First-principles data

## NbAu$_4$(110) (I4/m), 4.5 Å thick film
r²SCAN results
density of states within about 0.2 eV of the Fermi level: 0.845 states/eV per atom

## Sc$_3$P (Pnma), Mg$_{Sc}$ (3-fold site), 1/24 substitution
rev-vdW-DF2 results
density of states within about 0.4 eV of the Fermi level: 1.073 states/eV per atom

## BaAg$_2$Al$_2$ (I4/mmm), V$_{Ba}^{0}$, 25-atom simulation cell, with respect to the elemental phases
DFT-LDA results
remark: doubtful: it includes the strain energy of another functional's geometry
formation energy: 3.98 eV

## Ga2AlN2P (P3m1), Fe substituting for Ga (next to 4 N), 1 in 8
r²SCAN results
remark: doubtful: the run may have ended in a false, metastable or unconverged electronic or spin state
density of states within about 0.4 eV of the Fermi level: 0.168 states/eV per atom
spin polarisation near the Fermi level: -66.93 %
net spin moment of the cell: 4.379 μB
largest spin moment on one atom: 3.527 μB